mercuric cyanamide (HgCN2) [P2_1/c], (010) facet, CN2-terminated, with Hg beneath | r2SCAN+rVV10 | computed electronic band gap of the surface 2.20 eV